Within HSE06 hybrid DFT, the (001) surface of tetragonal titanium platinum bismuth antimonide (Ti₃Pt₄Bi₂Sb₂) (#121) (half a plane of TiBi₂ termination above 2 Pt, from the bulk band edges) is found to have an electron affinity (EA) of 3.45 eV.